Crystal & Symmetry & System & Theory & Theoretical minimum direct energy gap [eV] & expt. \\
\hline
SrGeOSe$_2$ & P2$_1$2$_1$2$_1$, no. 19 & (100) facet, film 9.3 angstroms in thickness & DFT (LDA) & 1.804 & bulk SrGeOSe2 (orthorhombic, P212121): band gap 3.16 eV \\